Calculated properties

(101)-oriented alpha-cristobalite SiO<sub>2</sub> with 4.9 Q3 Si-OH surface sites per nm², band of the torsion of OH bonded to Si (mixed with the bend of OH bonded to In; one mode per cell) at the reacting site before the step In-O-H* + HfCl4 → In-O-HfCl3* + HCl (earlier: InMe3 binds at O-H and loses Me as CH4, then H2O replaces the grafted group's Me with OH, releasing CH4 (twice)), 1.6 nm² surface cell / DFT (PBEsol) (remark: such values missed their lab check in r2SCAN+rVV10; less sure, as it couples to atoms that were held) / harmonic wavenumber 770 cm-1